Calculated properties

ZnCdS2 [Pm]
functional: DFT-HSE06
energy of mixing from CdS and ZnS in the R3m structure: 13.57 meV/atom